Formula & Space group & Case & Functional & Remark & Result \\
\hline
alpha-quartz silicon dioxide & - & N(O)-F(i) complex, most stable configuration of each charge state & HSEsol & not checked against measurements & lowest principal elastic dipole moment at charge 0 (positive sign: defect expands the lattice) 0.1 eV; intermediate principal elastic dipole component, charge 0 (sign convention: positive = expansive) 2.6 eV; P_1 in the 0 charge state (elastic dipole principal values ordered P_1 ≥ P_2 ≥ P_3, positive for dilatation of the crystal) 4.6 eV \\
C & Fd-3m & N on C's site next to interstitial C, in its lowest form at each charge & r²SCAN & - & lowest eigenvalue of the elastic dipole tensor in charge state -1, with the Fermi level at the VBM (positive for lattice expansion) 8.5 eV; middle eigenvalue of the elastic dipole tensor, charge state -1, E_F at the valence band maximum (positive for lattice expansion) 12.9 eV; largest principal elastic dipole component, q = -1, Fermi level referenced to and set at the VBM (positive sign for lattice dilation) 65.4 eV \\